First-principles data

With ωB97M(2)//PBE0-D3(BJ), we obtain for the gas-phase reaction [InH2(vinyl)]2 → 2 InH2(vinyl) (remark: not checked against measurements) a dissociation enthalpy at 298 K of 87.2 kJ/mol.
With binary-encounter-Bethe (BEB) theory on Hartree-Fock orbitals with an ωB97M-V threshold, we obtain for gaseous Sc(SiH3)3 (name: tris(silyl)scandium) (remark: not checked against measurements; Hartree-Fock's electronic state may differ from DFT's) a total electron-impact ionization cross section at 70 eV of 18.1 Å², a total electron-impact ionization cross section at 100 eV of 16.6 Å², a total electron-impact ionization cross section at 200 eV of 12.2 Å², a total electron-impact ionization cross section at 500 eV of 6.74 Å² and a total electron-impact ionization cross section at 1000 eV of 3.99 Å².